Computed values

compound  space group  method  remark  enthalpy of mixing ΔH$_{mix}$ from the P6/mmm end members Li$_{3}$N and Li$_{3}$P [meV per atom]
Li9P2N  R-3m  GGA-PBEsol  doubtful: the cell and its end members may not have kept one structure  39.03